1. ordered Ga0.5Al0.5P in #216: PBE density 3.157 g/cm³, mean distance to the nearest neighbour 2.382 Å, lattice constant a 11.01 Å
2. Co2Ni3Si10 (cobalt nickel silicide) in #71, +1.6% uniaxial strain along [010]: optB88-vdW density of states within about 0.4 eV of the Fermi level 0.172 states/eV per atom